First-principles data

We ran r2SCAN on Pca21-phase Hf$_{0.5}$Zr$_{0.5}$O$_2$ doped with 12.5% Al and 6.25% Ti (cation-site basis) and containing 3.12% compensating O vacancies (O-site basis) (fully relaxed, one Hf$_{13}$Zr$_{13}$Al$_4$Ti$_2$O$_{62}$ special quasirandom structure (SQS), single-domain, x_1 along the long axis and x_3 along P, with P referenced to fluorite) (remark: not checked against measurements; the polar phase is strongly distorted; a more distorted form of the stress-free polar phase is lower) and found that its elastic stiffness constant C$_{11}$ is 213 GPa, its elastic stiffness constant C$_{22}$ is 324 GPa, its elastic stiffness constant C$_{33}$ is 289 GPa, its elastic stiffness constant C$_{23}$ is 103 GPa, its elastic stiffness constant C$_{13}$ is 26 GPa and its elastic stiffness constant C$_{12}$ is 91 GPa.